Calculated properties

alpha-quartz SiO2 (P3221), Hf on Si's site next to interstitial H, charge 0, spin 1/2, about C1 symmetry, nucleus: O with 1 Si at 1.60 Å and 1 Hf at 1.93 Å, 2.43 Å from the atom with the most spin by DFT-HSE06 (remark: this charge is never the stable one) => ¹⁷O A_iso -9.58 MHz, ¹⁷O anisotropic hfi parameter (A∥ − a)/2 -6.98 MHz, ¹⁷O quadrupole coupling constant -2.82 MHz, η 0.22, Voronoi spin population of the atom 0.036 electrons, s-orbital spin population in the atom's PAW sphere 0.001 electrons